First-principles data

Calculations on MgNi5Te6 [P-31m] with LDA (remark: doubtful: it includes the strain energy of another functional's geometry) yield a MgTe–NiTe mixing energy (P63/mmc endmembers as reference) of 109.4 meV atom⁻¹.